First-principles data

We ran DD-RSH-CAM on vanadium replacing Zr in rhombohedral Pb2ZrTiO6 in R3m, No. 160 (remark: less sure for a partly filled d or f shell; a charge may not be stable; the carriers may be the host's own; this method missed its lab check) and found that its (2-/3-) defect level above the top of the valence band is 3.22 eV and its (2-/3-) defect level below the bottom of the conduction band is 1.17 eV.
We ran HSE06 on Pt on Zr's site in ZrO2 in P42/nmc (remark: spin-orbit coupling matters here, and is left out; less sure for a partly filled d or f shell; an unsure finite-size correction; the carriers may be the host's own; a charge may not be stable; the host's gap may be too narrow) and found that its (6+/5+) defect level above the top of the valence band is 0.42 eV and its (6+/5+) defect level below the bottom of the conduction band is 5.32 eV.